single Pd adatom at a close-packed step on the Pt(100) surface by transition-state theory on r²SCAN+rVV10 (remark: this method missed its lab check on barriers; the program warned about an electronic state) => on-terrace surface-diffusion hopping rate per path at 25 °C 0.011 s⁻¹, on-terrace surface-diffusion hopping rate per path at 100 °C 8.9 s⁻¹, on-terrace surface-diffusion hopping rate per path at 250 °C 17000 s⁻¹, on-terrace surface-diffusion hopping rate per path at 400 °C 1.2e+06 s⁻¹
single In adatom at a close-packed step on the Ag(100) surface by transition-state theory on r²SCAN+rVV10 (remark: this method missed its lab check on barriers) => on-terrace surface-diffusion hopping rate per path at 25 °C 2.1e+06 s⁻¹, on-terrace surface-diffusion hopping rate per path at 100 °C 3.5e+07 s⁻¹, on-terrace surface-diffusion hopping rate per path at 250 °C 8.4e+08 s⁻¹, on-terrace surface-diffusion hopping rate per path at 400 °C 4.9e+09 s⁻¹
single Zn adatom at a triangular-microfacet step edge (B step) on the (0001) face of Ru by transition-state theory on PBEsol (remark: the same calculation in r2SCAN+rVV10 missed its lab check on barriers; only a scale, as the barrier is under 3 kT) => on-terrace surface-diffusion hopping rate per path at 250 °C 1.8e+11 s⁻¹, on-terrace surface-diffusion hopping rate per path at 400 °C 3e+11 s⁻¹
a single Zn adatom at an A step (with a square microfacet) of Os(0001) by transition-state theory on PBEsol with r²SCAN+rVV10's prefactor (remark: the same calculation in r2SCAN+rVV10 missed its lab check on barriers; only a scale, as the barrier is under 3 kT) => on-terrace surface-diffusion hopping rate per path at 250 °C 2.2e+11 s⁻¹, on-terrace surface-diffusion hopping rate per path at 400 °C 3.6e+11 s⁻¹
single adatom of Pd at a step of type A (square microfacet) on Hf(0001) by transition-state theory on RPBE with PBEsol's prefactor (remark: the same calculation in r2SCAN+rVV10 missed its lab check on barriers; the slab's magnetism may be an artefact) => on-terrace surface-diffusion hopping rate per path at 25 °C 3.1e+07 s⁻¹, on-terrace surface-diffusion hopping rate per path at 100 °C 3e+08 s⁻¹, on-terrace surface-diffusion hopping rate per path at 250 °C 3.9e+09 s⁻¹, on-terrace surface-diffusion hopping rate per path at 400 °C 1.6e+10 s⁻¹
single Co adatom at a close-packed step on the Ta(110) surface by transition-state theory on PBEsol (remark: the same calculation in r2SCAN+rVV10 missed its lab check on barriers; functionals disagree on its spin) => on-terrace surface-diffusion hopping rate per path at 25 °C 520 s⁻¹, on-terrace surface-diffusion hopping rate per path at 100 °C 45000 s⁻¹, on-terrace surface-diffusion hopping rate per path at 250 °C 7.1e+06 s⁻¹, on-terrace surface-diffusion hopping rate per path at 400 °C 1.2e+08 s⁻¹
single In adatom at a triangular-microfacet step edge (B step) on the (111) face of Pd by transition-state theory on RPBE with PBEsol's prefactor (remark: the same calculation in r2SCAN+rVV10 missed its lab check on barriers; the slab's magnetism may be an artefact) => on-terrace surface-diffusion hopping rate per path at 25 °C 6.2e+10 s⁻¹
single Cu adatom at a triangular-microfacet step edge (B step) on the (0001) face of Re by transition-state theory on r²SCAN+rVV10 (remark: this method missed its lab check on barriers) => on-terrace surface-diffusion hopping rate per path at 25 °C 4.2e+09 s⁻¹, on-terrace surface-diffusion hopping rate per path at 100 °C 1.5e+10 s⁻¹, on-terrace surface-diffusion hopping rate per path at 250 °C 6.3e+10 s⁻¹
single Bi adatom at a close-packed step on the Rh(100) surface by transition-state theory on RPBE with PBEsol's prefactor (remark: the same calculation in r2SCAN+rVV10 missed its lab check on barriers) => on-terrace surface-diffusion hopping rate per path at 25 °C 0.11 s⁻¹, on-terrace surface-diffusion hopping rate per path at 100 °C 49 s⁻¹, on-terrace surface-diffusion hopping rate per path at 250 °C 53000 s⁻¹, on-terrace surface-diffusion hopping rate per path at 400 °C 2.5e+06 s⁻¹
single adatom of Zr at a step of type A (square microfacet) on Cu(111) by transition-state theory on r²SCAN+rVV10 (remark: this method missed its lab check on barriers; the adatom is metastable, as it's lower once it enters or rearranges the surface; only a scale, as the barrier is under 3 kT) => on-terrace surface-diffusion hopping rate per path at 25 °C 1.7e+11 s⁻¹, on-terrace surface-diffusion hopping rate per path at 100 °C 2.7e+11 s⁻¹, on-terrace surface-diffusion hopping rate per path at 250 °C 4.6e+11 s⁻¹, on-terrace surface-diffusion hopping rate per path at 400 °C 6.1e+11 s⁻¹